First-principles data

1. As1 Ca1 Li1 (Pnma, no. 62): r2SCAN+rVV10 mass per unit volume 3.34 g/cm3, E_hull (compound itself excluded from the hull) -85 meV per atom, cohesive energy Ec 3.54 eV atom⁻¹
2. Cr1 Li2 Mo1 O4 (Imma, no. 74): r2SCAN+U mass per unit volume 4.93 g/cm3, E_hull (compound itself excluded from the hull) 18 meV per atom
3. Cs2 Ga18 Se19 (P6̄, no. 174): r2SCAN+rVV10 mass per unit volume 4.11 g/cm3, E_hull (compound itself excluded from the hull) 37 meV per atom, cohesive energy Ec 3.48 eV atom⁻¹, electronic density of states at the Fermi level N(EF) 0.00 per eV per atom
4. Bi2 Rb1 S4 Tl1 (R3̄m, no. 166): r²SCAN mass per unit volume 6.18 g/cm3, E_hull (compound itself excluded from the hull) 0 meV per atom, cohesive energy Ec 3.10 eV atom⁻¹
5. filled skutterudite LaOs4P12 (Im-3): r²SCAN mass per unit volume 7.91 g/cm3, E_hull (compound itself excluded from the hull) -10 meV per atom, cohesive energy Ec 5.24 eV atom⁻¹, electronic density of states at the Fermi level N(EF) 0.30 per eV per atom
6. B1 Cs1 O1 S1 (R3m, no. 160): r2SCAN+rVV10 mass per unit volume 3.12 g/cm3, E_hull (compound itself excluded from the hull) 62 meV per atom, cohesive energy Ec 5.03 eV atom⁻¹
7. cinnabar-type HgSe: optB86b-vdW mass per unit volume 8.79 g/cm3, E_hull (compound itself excluded from the hull) -119 meV per atom [lab value: HgSe (F-43m): density = 8.245 g/cm³ (298 K)]
8. NdNi2As2 (I4/mmm): r²SCAN mass per unit volume 8.23 g/cm3, E_hull (compound itself excluded from the hull) 23 meV per atom, electronic density of states at the Fermi level N(EF) 0.37 per eV per atom
9. P1 S1 Se2 Tl1 (Immm, no. 71): r2SCAN+rVV10 mass per unit volume 5.38 g/cm3, E_hull (compound itself excluded from the hull) 7 meV per atom, cohesive energy Ec 3.18 eV atom⁻¹
10. CsCl-type CoBe: PBE mass per unit volume 6.47 g/cm3, E_hull (compound itself excluded from the hull) -110 meV per atom, cohesive energy Ec 4.67 eV atom⁻¹, electronic density of states at the Fermi level N(EF) 0.91 per eV per atom [lab value: density = 6.307 g/cm³ (X-ray density)]
11. Cu1 Na1 O1 (Cmcm, no. 63): rev-vdW-DF2 mass per unit volume 3.36 g/cm3, E_hull (compound itself excluded from the hull) 60 meV per atom
12. Mg1 Pt1 Si1 (F4̄3m, no. 216): PBEsol mass per unit volume 7.93 g/cm3, electronic density of states at the Fermi level N(EF) 0.44 per eV per atom
13. Al1 O6 Sr1 Tc1 (P312, no. 149): r²SCAN mass per unit volume 4.39 g/cm3, E_hull (compound itself excluded from the hull) 131 meV per atom, cohesive energy Ec 5.55 eV atom⁻¹
14. Ba1 Nb4 O10 (Pmm2, no. 25): r²SCAN mass per unit volume 5.53 g/cm3, cohesive energy Ec 6.67 eV atom⁻¹, electronic density of states at the Fermi level N(EF) 0.047 per eV per atom
15. F1 O2 V1 (Cc, no. 9), non-spin-polarized: r2SCAN+rVV10 mass per unit volume 3.65 g/cm3, cohesive energy Ec 5.50 eV atom⁻¹
16. RbZrCl5 (C2/m): r2SCAN+rVV10 mass per unit volume 3.03 g/cm3, E_hull (compound itself excluded from the hull) 46 meV per atom, cohesive energy Ec 4.15 eV atom⁻¹
17. LiTiPt2 (I4/mmm): r²SCAN mass per unit volume 13.03 g/cm3, E_hull (compound itself excluded from the hull) -40 meV per atom, cohesive energy Ec 5.33 eV atom⁻¹, electronic density of states at the Fermi level N(EF) 0.35 per eV per atom
18. Ag1 Au2 In1 (Pmmn, no. 59): r²SCAN mass per unit volume 13.92 g/cm3, cohesive energy Ec 3.19 eV atom⁻¹, electronic density of states at the Fermi level N(EF) 0.281 per eV per atom
19. HfTiBe2 (Fm-3m): r²SCAN mass per unit volume 7.30 g/cm3, E_hull (compound itself excluded from the hull) 65 meV per atom, electronic density of states at the Fermi level N(EF) 0.25 per eV per atom
20. B1 C2 Ta1 (R3̄m, no. 166): r²SCAN mass per unit volume 7.64 g/cm3, E_hull (compound itself excluded from the hull) 621 meV per atom, cohesive energy Ec 7.18 eV atom⁻¹, electronic density of states at the Fermi level N(EF) 0.10 per eV per atom
21. Na2 Rh1 Sb1 (F4̄3m, no. 216): r²SCAN mass per unit volume 5.95 g/cm3, E_hull (compound itself excluded from the hull) 293 meV per atom, cohesive energy Ec 2.73 eV atom⁻¹, electronic density of states at the Fermi level N(EF) 0.62 per eV per atom
22. La4 N2 Se3 (C2/c, no. 15): r2SCAN+rVV10 mass per unit volume 6.01 g/cm3, E_hull (compound itself excluded from the hull) -64 meV per atom, cohesive energy Ec 6.00 eV atom⁻¹
23. F5 K1 Zn2 (Cmmm, no. 65): r²SCAN mass per unit volume 4.29 g/cm3, cohesive energy Ec 3.73 eV atom⁻¹
24. Ca2 P2 Se6 (P2₁/c, no. 14): r2SCAN+rVV10 mass per unit volume 4.14 g/cm3, E_hull (compound itself excluded from the hull) -94 meV per atom, cohesive energy Ec 3.84 eV atom⁻¹
25. Y1 Zn2 (Imma, no. 74): r2SCAN+rVV10 mass per unit volume 6.25 g/cm3, E_hull (compound itself excluded from the hull) -52 meV per atom, cohesive energy Ec 3.02 eV atom⁻¹, electronic density of states at the Fermi level N(EF) 0.53 per eV per atom
26. Ni3 Zn2 (I4/mmm, no. 139): r²SCAN mass per unit volume 8.98 g/cm3, cohesive energy Ec 3.55 eV atom⁻¹, electronic density of states at the Fermi level N(EF) 0.608 per eV per atom
27. Ag1 La1 Lu2 (P4/mmm, no. 123): r²SCAN mass per unit volume 8.82 g/cm3, cohesive energy Ec 3.96 eV atom⁻¹, electronic density of states at the Fermi level N(EF) 1.104 per eV per atom
28. Na6As (R-3m): PBEsol mass per unit volume 1.83 g/cm3, electronic density of states at the Fermi level N(EF) 0.29 per eV per atom
29. Be4 La1 Rh6 (P6̄m2, no. 187): r²SCAN mass per unit volume 9.02 g/cm3, E_hull (compound itself excluded from the hull) 216 meV per atom, cohesive energy Ec 5.15 eV atom⁻¹, electronic density of states at the Fermi level N(EF) 0.82 per eV per atom
30. Ba1 Hg1 Pd1 (P6̄m2, no. 187): r²SCAN mass per unit volume 8.45 g/cm3, E_hull (compound itself excluded from the hull) 10 meV per atom, cohesive energy Ec 2.82 eV atom⁻¹, electronic density of states at the Fermi level N(EF) 0.38 per eV per atom
31. Li2 Na4 O5 Pb1 (I4mm, no. 107): r2SCAN+rVV10 mass per unit volume 4.61 g/cm3, E_hull (compound itself excluded from the hull) 4 meV per atom, cohesive energy Ec 3.71 eV atom⁻¹
32. Mg2 P2 Pr1 (P3̄m1, no. 164): r²SCAN mass per unit volume 3.83 g/cm3, E_hull (compound itself excluded from the hull) 1 meV per atom, electronic density of states at the Fermi level N(EF) 0.29 per eV per atom